C15 Laves phase BaPt$_2$ was studied in GGA-PBEsol, where its volume equals 20.5 Å³/atom.

monoclinic Ag1 Au1 Pb3 (C2, No. 5) (-4.5% uniaxial strain along [001], other dimensions held) was studied in GGA-PBEsol, where its calculated band gap equals 0.00 eV.

Within r²SCAN, Y2Sc5InN8 (P4/mmm) is found to have a shear modulus (Hill average) of 138.5 GPa, a Young's modulus (Hill average) of 335.9 GPa, an elastic constant C11 of 359.9 GPa, an elastic constant C12 of 103.7 GPa and an elastic constant C13 of 114.5 GPa.

monoclinic Al1 Cu2 O4 Sc1 (C2/m, No. 12) (on the lattice of Cu2InAlO4) was studied in GGA-PBE, where its lowest optical phonon at the zone centre (negative if imaginary) equals 89.83 cm⁻¹ and its mean electronic relative permittivity equals 5.717.

Within r2SCAN+rVV10, monoclinic Bi1 Mn1 Se3 (C2/m, No. 12) (on the lattice of BiMnS3) is found to have a net magnetic moment of 0.00 μB/atom.

Within PBE+U, orthorhombic Ag1 F1 O15 V6 (Amm2, No. 38) is found to have a lattice constant a of 3.668 Å, a lattice constant b of 10.14 Å and a lattice constant c of 14.29 Å.

Within rev-vdW-DF2, orthorhombic H1 Pb1 Sb1 Sn1 (Amm2, No. 38) (on the lattice of PbSnSbF) is found to have a density of states within about 0.2 eV of the Fermi level of 0.405 states/eV per atom and a mean Fermi velocity of 7.487 10⁵ m/s.

monoclinic Cr2 Cu3 Ni1 O6 (C2/m, No. 12) was studied in r²SCAN, where its largest spin moment on one atom equals 2.850 μB.

Within GGA-PBEsol, orthorhombic ordered Cd$_{0.25}$Zn$_{0.75}$ (Pmm2, No. 25) is found to have a calculated band gap of 0.00 eV.

Experimentally, unstrained FeAsS (P21/c) has a band gap of 0.78 eV. arsenopyrite FeAsS (-2% biaxial strain in the (100) plane) was studied in optB88-vdW, where its calculated smallest direct gap equals 1.010 eV.

monoclinic InSe (C2/m) (+2.25% biaxial strain in the (010) plane) was studied in PBE+D3 (remark: doubtful: it relaxed to a cell whose proportions differ from the given one's by over 8%), where its lowest optical phonon at the zone centre (negative if imaginary) equals 59.00 cm⁻¹.

MgSnO2 (P4mm) was studied in revPBE+D3, where its formation energy equals -1.72 eV/atom.

Within PET-MAD-S 1.6 (machine-learned potential), trigonal Al1 Ga3 N3 P1 (P3m1, No. 156) (+2.25% shear strain between [0001] and [1-100]) is found to have an energy relative to the unstrained cell of 1.397 meV/atom and a shear stress of 1.485 GPa.

MnPtNi6 (Fm-3m) (+2.25% uniaxial strain along [001], other dimensions held) was studied in GGA-PBEsol, where its density of states within about 0.2 eV of the Fermi level equals 1.229 states/eV per atom, its largest spin moment on one atom equals 3.476 μB, its energy relative to the unstrained cell equals 5.097 meV/atom and its uniaxial stress, positive in tension equals 6.433 GPa.

Within PET-OMat-S (machine-learned potential), hexagonal C1 Ge3 (P6$_3$mc, No. 186) is found to have an elastic constant C44 of 42.11 GPa, a Poisson's ratio (Hill average) of 0.281, a Vickers hardness (empirical estimate) of 6.361 GPa, a longitudinal speed of sound in a polycrystal of 5.047 km/s, a transverse speed of sound in a polycrystal of 2.787 km/s and an elastic Debye temperature of 355.5 K.

Within SevenNet-0+D3(BJ) (machine-learned potential), hexagonal Mo1 S1 Se1 (P$\bar{6}$m2, No. 187) (+0.75% biaxial strain in the (0001) plane) is found to have an energy relative to the unstrained cell of 1.541 meV/atom and a mean in-plane stress, positive in tension of 1.759 GPa.